Crystal, Space group, Case, Functional, Remark, Result
amorphous gallium-zinc oxide (1:2 Ga:Zn), -, "O atom (bonded to 2 Ga and 2 Zn at 1.92 to 2.07 Å), defect-free quenched configuration #7", r²SCAN with semicore states, such values missed their lab check; a learned potential made the glass, ¹⁷O NMR quadrupolar coupling parameter C_Q -2.67 MHz
V_N–2F complex near the Si2N2O/Si(001) interface, -, "Si side of interface 1, d = 0.2 Å", r²SCAN, one site in one model; not checked against measurements, "energy of passivation with F2 molecules as the source or sink of atoms (EF midway between the Si VBM and CBM, negative if exothermic) -9.17 eV; passivation reaction energy (negative if exothermic) from 2 HF, releasing H2 (Fermi level at mid-gap of Si) -3.54 eV"
low-density a-InGaZnO4 model with ρ = 5.53 g·cm⁻³, -, "O atom (neighbours Ga at 1.81 Å (which has 5 O), Zn at 1.92 Å (4 O), Zn at 1.93 Å (4 O); 3.36 Å from the defect) at an O vacancy (charge 0; the missing O was bonded to 2 In and 1 Ga; nearest metals Ga at 1.2 Å, In at 1.8 Å, In at 2.6 Å, Ga at 3.3 Å and Zn at 3.6 Å), smeared by 1 eV, energy axis anchored to the peak position measured for ZnO", r²SCAN with half a core hole, such values missed their lab check; a learned potential made the glass, onset energy of the oxygen K-edge NEXAFS spectrum at the 0.25 Mb level 532.82 eV; intensity-weighted mean energy of the O K-edge absorption (528–548 eV) 539.03 eV; photon energy hν of the single maximum in the O K-edge photoabsorption cross-section 537.8 eV
*CHCHCHCHCCH + *O → *CHCCHCHCCH + *OH on W(110), -, -, r²SCAN+rVV10//rev-vdW-DF2, not checked against measurements, reaction energy at infinite separation of the adsorbed species 0.17 eV
θ-Al2O3, -, "F–N complex (F_O–N_O), charge +1, spin 1/2, on the O site with 3 Al at a mean 1.83 Å and the O site with 3 Al at a mean 1.79 Å, about C1 symmetry, nucleus: N with 3 Al at 1.83 to 1.88 Å, part of the defect and with the most spin", DD-PBE0 on HSE06 geometries, -, isotropic ¹⁴N hfcc 26.0 MHz; ¹⁴N dipolar HFCC A_dip (A∥ = A_iso + 2A_dip) 40.4 MHz; ¹⁴N quadrupole coupling constant e²qQ/h 5.62 MHz; spin density integrated over the atom's Voronoi cell 0.867 electrons
2H-WS2, -, "C–N complex (C_S–N_S), 2H polytype, at the measured lattice, charge -1, C3v symmetry, local vibrational mode: the 3rd highest of 4, 2-fold degenerate", PBEsol, -, ν_harm 653 cm-1
hexagonal La2O3, "P-3m1, no. 164", "F–Zr complex (F_O–Zr_La), charge -1, spin 1/2, on the O site with 6 La at a mean 2.73 Å, about C1 symmetry, nucleus: La with 6 O at 2.35 to 2.93 Å and 1 F at 2.77 Å, with the most spin", r²SCAN on HSE06 geometries, the cell is far too small for this state, spin density integrated over the atom's Voronoi cell 0.117 electrons
clean NiSi(010) slab (Miller indices referred to the Pnma cell with b shortest), -, "surface Ni atom (bonded to 4 Si, and to Hf of the adsorbate; 0.1 Å below the adsorbate-free surface's top heavy atom) beside intact adsorbed Hf(NMe2)4, coverage 0.44 × 10¹⁴ cm⁻²", r²SCAN on r²SCAN+rVV10 geometries, "the thin slab distorts; the surface is metastable, as it has a lower form; partly dissociated, with a bond stretched by over 18%", "net Bader charge of the nickel atom in the ground state -0.69 e; final-state partial charge on Ni from Bader analysis, including the charge of the core hole -0.28 e"
Si, -, "S–Ni complex (S_Si–Ni_i), charge state +2, C1 symmetry", r²SCAN, -, length of the S–Ni bond at the defect center in a supercell of 64 lattice sites with single-k-point sampling 2.152 Å; net spin magnetic moment 0 μ_B
MgAl2O4 spinel, "Fd-3m, no. 227", Al-site Ti, DD-RSH-CAM, -, distance between Ti and its nearest neighbor O in the +1 charge state 1.94 Å; titanium displacement from the lattice site in the +1 charge state 0.00 Å; distance between Ti and its nearest neighbor O in the 0 charge state 2.00 Å; titanium displacement from the lattice site in the 0 charge state 0.00 Å; distance between Ti and its nearest neighbor O in the -1 charge state 2.12 Å; titanium displacement from the lattice site in the -1 charge state 0.00 Å
the gas-phase ligand exchange MoF6 + GeH4 → MoHF5 + GeH3F, -, -, PW6B95-D3(BJ)//ωB97X-D3(BJ), not checked against measurements, ΔH of reaction at 298 K 59.5 kJ mol⁻¹
diffusive transport of titanium along the Ir(111)/TiN(111) coincidence interface (TiN terminated by N), -, "commensurate 16:13 interface supercell, rotated 13.9°, TiN strained 0.8%/0.8%", RPBE, the same calculation in r2SCAN missed its lab check; an idealized interface, titanium interstitial or interstitialcy migration barrier in the [-101] direction 2.19 eV; titanium interstitial or interstitialcy migration barrier in the [1-21] direction 2.19 eV